First-principles data

B3-type GaN with Dy at 25% cation-site occupancy, zero stress, one Ga36Dy12N48 special quasirandom structure (SQS); r²SCAN+rVV10; effective number of nearest neighbors of Ga 4.0; average bond length of Ga 1.968 Å; effective number of nearest neighbors of Dy 4.0; average bond length of Dy 2.219 Å; effective number of nearest neighbors of N 3.7; average bond length of N 1.999 Å